Computed values

| crystal | case | method | remark | result |
|---|---|---|---|---|
| clean InP(001)-(2×4) in the mixed-dimer model | neutral N atom on P's site, surface supercell of 2.77 nm² | r²SCAN+rVV10 | includes a rearrangement of the surface | average N–host bond length in the topmost atomic layer 2.11 Å |
| bare silicon (001) wafer surface, 2×1 reconstructed | neutral N atom on Si's site, surface supercell of 2.36 nm² | r²SCAN+rVV10 | - | mean length of the N atom's bonds to the host (in the ninth atomic layer) 1.84 Å |